Crystal; Case; Theory; Remark; Lower bound on log₁₀(r_W,ox/r_SiO2) for oxidized W at 250 °C; Lower bound on log₁₀(r_W,ox/r_SiO2) for oxidized W at 400 °C; Lower bound on log₁₀(r_W,ox/r_SiO2) for oxidized W at 550 °C; Upper limit of log10 of the uptake rate on oxidized W over that on SiO2 at 250 °C; Upper limit of log10 of the uptake rate on oxidized W over that on SiO2 at 400 °C; Upper limit of log10 of the uptake rate on oxidized W over that on SiO2 at 550 °C
natively oxidised tungsten (modelled by amorphous WO3 with 4.1 OH per square nanometre) against amorphous SiO2 with 4.1 OH per square nanometre; "initial uptake of MoCl5 after the inhibitor butylphosphonic acid (100 Pa; a layer with a one-molecule gap in each cell wherever it stays), precursor pressure at the surface 10 Pa"; transition-state theory on r2SCAN+rVV10 (no better than guessing on published processes); "this method missed its lab check on sticking probabilities; first steps on ideal surfaces, not a film's selectivity; one patch of a glass that a learned potential made; the limits are for a further step that takes 1 s or no time; the slab has a lower form; this approach missed its lab check on selectivity; uptake on oxidised W is rough"; -0.2; -0.9; -1.4; 0.9; 1.0; 1.0